{"compound": "free-standing (011) slab of polar orthorhombic (Pca21) Hf₀.₅Zr₀.₅O₂ with 8 cation layers", "system": "P_s along c, interleaved Hf and Zr atomic layers, each surface carrying 2 H₂O and the positive one donating 1 H⁺ to the negative one, counts per 37 Å² cell", "method": "r²SCAN+rVV10", "remark": "not checked against measurements", "mean bond length in cation plane 1 from the P+ surface [Å]": 2.080, "mean bond length in cation plane 2 from the P+ surface [Å]": 2.143, "mean bond length in cation plane 3 from the P+ surface [Å]": 2.140, "mean bond length in cation plane 4 from the P+ surface [Å]": 2.139, "mean bond length in cation plane 5 from the P+ surface [Å]": 2.139, "mean bond length in cation plane 6 from the P+ surface [Å]": 2.141}